{"formula": "F at the coherent twin boundary of a Σ3 (111)[1-10] symmetric tilt bicrystal of fcc Rh", "case": "1.33 solute atoms per nm²", "xc": "DFT (r2SCAN)", "remark": "this method missed its lab check", "minimum segregation energy over all sites, relative to the most stable bulk Rh site (negative if bound) [eV]": -0.17}
{"formula": "clean amorphous InGaZnO4", "case": "O atom (in C2H3O2; bonded to C, and to Zn of the surface) of reacted acetic acid (split into C2H3O2 (on In and Zn) and H (on O)), coverage 0.86 per nm²", "xc": "PBEsol ΔSCF on r²SCAN+rVV10 geometries", "remark": "its lab check passed, but had no case like this; one small patch, and a learned potential made the glass; other products may be lower", "oxygen 1s ionisation energy referred to the adsorbate-free surface's vacuum level after calibration against a single measured line [eV]": 537.99, "O 1s core-level shift with respect to the substrate line [eV]": 1.90}
{"formula": "clean (110) facet of Mo", "case": "reaction [C2H5O]* + MoO2Cl2 → Cl* + [C2H5O]MoO2Cl* at a full inhibitor layer of ethanol (bound by EtOH → C2H5O* + ½ H2; 5.9 per nm²), 1.54 nm² cell, gas at 10 Pa", "xc": "transition-state theory on r²SCAN+rVV10", "remark": "not checked against measurements; from a constrained structure, not a true saddle; the adsorbed precursor is ionized, so this holds only at about one per cell; the top may be a constrained point on the way into the layer; with estimated vibrations", "log10 of the first-order pre-exponential factor for reaction of the adsorbed species in s⁻¹ at 400 °C": 12.2, "decadic logarithm of the rate coefficient in s⁻¹ for reaction out of the adsorbed state at 400 °C": 8.0}
{"formula": "wurtzite GaN with 4.17% Li and 8.33% Hf on the cation sublattice", "case": "stress-free, one quasi-random Ga42Hf4Li2N48 cell, single domain", "xc": "DFT (PBEsol)", "remark": "the same calculation in r2SCAN+rVV10 missed its lab check", "piezoelectric charge constant d33 [pm/V]": 4.4, "piezoelectric charge constant d31 [pm/V]": -2.1, "piezoelectric charge constant d15 [pm/V]": -3.5, "d33,f piezo coefficient of a clamped thin film (c-axis direction) [pm/V]": 3.10}
{"formula": "atomic O adsorbed on bare α-quartz SiO2(0001), closed by siloxane bridges", "case": "coverage 0.70 per nm²", "xc": "r²SCAN+rVV10", "q_ads (Bader, net) [e]": -0.03, "adsorption-induced change in vacuum level, ΔE_vac [eV]": 0.04, "adsorbate magnetic moment, Hirshfeld spin analysis, magnitude [μB]": 1.95}
{"formula": "MoCl5 on the bare Cu2O(111) surface", "case": "coverage 0.81 per nm², reacted: split into MoOCl3 (with O from the surface, on Cu and O) and 2 × Cl (on Cu), 2 Mo-Cl bonds opened", "xc": "HSE06-D3//r²SCAN+rVV10", "remark": "not checked against measurements; the surface is metastable, as it has a lower form; other products may be lower", "reactive adsorption energy E_ads vs. gas-phase adsorbate (more negative = stronger binding) [eV]": -5.11}
{"formula": "oxygen vacancy near the a-Al2O3/a-InGaZn4O7 interface", "case": "4.1 Å into the amorphous Al2O3 from interface 1, at a site bonded to 3 Al", "xc": "DFT (r2SCAN)", "remark": "one site in one model; one charge is only metastable; not converged with the cell's size; the same calculation in HSE06 missed its lab check", "ε(+1/0) − E_VBM, a-InGaZn4O7 [eV]": 2.13}
{"formula": "initially clean amorphous HfO2 after adsorption of 5.0 HBr/nm²", "case": "1.20 nm² cell", "xc": "r²SCAN+rVV10", "remark": "a rebuilt layer, which a real surface needn't reach; from a provisional projection; one patch of a glass that a learned potential made", "⟨ICOHP⟩ of H–O bonds, added H bound to 1 O [eV]": -9.01, "average covalent bond order ICOBI between H and O for newly added H bonded to 1 O": 0.74}
{"formula": "near-interfacial nitrogen vacancy in the Al2O3/GaN(0001) system", "case": "3.5 Å into the GaN from interface 2, the N face, (000-1), of GaN against Al2O3, at a site bonded to 4 Ga", "xc": "TASK", "remark": "one site in one model; shallow levels aren't counted", "q(EF = E_VBM), GaN [e]": 3, "q(EF = E_CBM), GaN [e]": -1}
{"formula": "clean (111) facet of Pt", "case": "reaction pyridine → C5H4N* + H* (by C-H scission), 1.07 nm² cell", "xc": "RPBE//r²SCAN+rVV10", "remark": "not checked against measurements; its electronic state is in doubt", "ΔEr for forming the adsorbed products from the non-interacting reactants [eV]": -0.49}
{"formula": "Al/Nb co-substituted Pca2₁ HfO2 (Al on 3.12% of cation sites, Nb on 3.12% of cation sites)", "case": "stress-free, one quasi-random Hf30AlNbO64 cell, uniform polarization reversal with oxygen crossing the cation planes, through Pbcm", "xc": "DFT (PBEsol)", "remark": "the same calculation in r2SCAN+rVV10 missed its lab check; real films switch at far lower fields", "Ec,int from the path's maximum slope, forward direction [MV/cm]": 16.5, "backward intrinsic coercive field (maximum-slope estimate from the switching path) [MV/cm]": 16.1}
{"formula": "the reaction SiCl2OH* → SiClOH* + Cl* on Si-terminated tetragonal WSi2(112)", "xc": "harmonic transition-state theory on optB88-vdW//rev-vdW-DF2", "remark": "the same calculation in rev-vdW-DF2 missed its lab check on barriers; the saddle is mainly another motion than the bond's breaking", "log₁₀ of the forward rate constant kf (s⁻¹) at 200 °C": 9.6, "log₁₀ of the forward rate constant kf (s⁻¹) at 300 °C": 10.1, "log₁₀ of the forward rate constant kf (s⁻¹) at 400 °C": 10.5, "lg(k_rev/s⁻¹) at 300 °C, site-normalised, unit coverages": 6.9}